ωB97M-V//ωB97X-D3(BJ) predicts that gaseous GeHI (name: iodogermylene) (remark: not checked against measurements) has an adiabatic ionization energy of 8.93 eV and an adiabatic electron affinity of 1.52 eV.
ωB97M-V//ωB97X-D3(BJ) gives gaseous Ca (name: calcium atom) (remark: not checked against measurements) an adiabatic ionization energy of 6.14 eV.
ωB97M-V//ωB97X-D3(BJ) predicts that gaseous W(C6H6)(CO) (name: (benzene)(carbonyl)tungsten) (remark: not checked against measurements) has an adiabatic ionization energy of 6.33 eV.
ωB97M-V//ωB97X-D3(BJ) predicts that gaseous MnCl3 (name: manganese trichloride) (remark: not checked against measurements) has an adiabatic ionization energy (the cation is rearranged) of 10.28 eV, a vertical electron affinity of 4.00 eV, an adiabatic electron affinity of 4.75 eV and an anion vertical detachment energy of 5.40 eV.
ωB97M-V//ωB97X-D3(BJ) predicts that gaseous MoF4(NCO) (name: tetrafluoro(isocyanato)molybdenum) (remark: not checked against measurements) has an adiabatic ionization energy of 9.50 eV.
PBE0-D3(BJ)//ωB97X-D3(BJ) gives gaseous PtI2 (name: platinum diiodide) (remark: not checked against measurements; the ion may have a lower form) an adiabatic ionization energy of 9.25 eV.
CCSD(T)//ωB97X-D3(BJ) gives gaseous Te(NH2) (name: amidotellurium) (remark: not checked against measurements; a ground state's spin is unsure) an adiabatic ionization energy of 8.14 eV.
r2SCAN-D4//ωB97X-D3(BJ) gives gaseous GeH(SiH3) (name: hydrido(silyl)germanium) (remark: not checked against measurements) an adiabatic ionization energy (the cation is rearranged) of 7.97 eV, a vertical electron affinity of 1.66 eV, an adiabatic electron affinity of 1.79 eV and an anion vertical detachment energy of 1.85 eV.
CCSD(T)//ωB97X-D3(BJ) gives gaseous CuFCl (name: chlorofluorocopper) (remark: not checked against measurements; a ground state's spin is unsure) an adiabatic ionization energy of 11.69 eV.
ωB97M-V//ωB97X-D3(BJ) predicts that gaseous Cu(nacnac) (name: (N,N'-dimethyl-2,4-pentanediiminato)copper) (remark: not checked against measurements) has an adiabatic ionization energy of 6.65 eV.
PBE0-D3(BJ)//ωB97X-D3(BJ) predicts that gaseous CCl2I (name: dichloroiodomethyl radical) has an adiabatic ionization energy of 7.83 eV.
PBE0-D3(BJ)//ωB97X-D3(BJ) gives gaseous ZnEtCl (name: chloro(ethyl)zinc) (remark: not checked against measurements) an adiabatic ionization energy of 9.40 eV, an adiabatic electron affinity of 0.23 eV and an anion vertical detachment energy of 1.24 eV.
B2GP-PLYP-D3(BJ)//ωB97X-D3(BJ) gives gaseous WO2(OH)2 (name: dihydroxodioxotungsten) (remark: not checked against measurements) an adiabatic ionization energy of 10.85 eV, an adiabatic electron affinity of 0.88 eV and an anion vertical detachment energy of 2.20 eV.
ωB97M-V//ωB97X-D3(BJ) predicts that gaseous TaF3(OSiMe3) (name: trifluoro(trimethylsiloxo)tantalum) (remark: not checked against measurements) has an adiabatic ionization energy of 6.32 eV.
ωB97M-V//ωB97X-D3(BJ) gives gaseous ZrCl2(OPh) (name: dichloro(phenoxo)zirconium) (remark: not checked against measurements) an adiabatic ionization energy of 7.18 eV.
B2GP-PLYP-D3(BJ)//ωB97X-D3(BJ) gives gaseous ReO3H (name: hydridotrioxorhenium) (remark: not checked against measurements) an adiabatic ionization energy (the cation is rearranged) of 9.97 eV, a vertical electron affinity of 1.03 eV, an adiabatic electron affinity of 1.47 eV and an anion vertical detachment energy of 1.67 eV.